Simulation summary

r2SCAN+rVV10 run on KNbTe2 [P63/mmc] finished: theoretical least direct gap = 0.82 eV
r2SCAN+rVV10 run on CdI2-type titanium ditelluride finished: density = 6.14 g/cm³, energy above competing phases = -35 meV/atom, cohesive energy = 4.14 eV/atom, states at Fermi level = 0.42 per eV per atom; vs experimental value: density = 6.26 g/cm³ (CdI2 type, X-ray diffraction), cohesive energy = 3.84 eV per atom (heats of formation)
DFT-r2SCAN run on OsSi₂P₄ [P2₁] finished: bulk modulus = 150 GPa
DFT-r2SCAN run on LiCaLuMg3N4 [Pc] finished: bulk modulus = 117 GPa